| Formula | Case | Method | Remark | Electronic energy of the fourth transition state relative to the separated reactants (2 H transfers) [kJ/mol] | Electronic energy of the fourth intermediate relative to the separated reactants (with the bond broken and nothing in its place) [kJ/mol] | Electronic energy of the product complex relative to the separated reactants [kJ/mol] |
|---|---|---|---|---|---|---|
| Ge(OH)F2-SiH3 + H2O2 reaction in water (Ge–Si bond oxidation, cluster model of SiGe) | 3 additional explicit water molecules, 1 M etchant, stepwise oxidation | ωB97M-V/SMD//B3LYP-D4 | this method missed its lab check | -89.2 | -117.5 | -493.4 |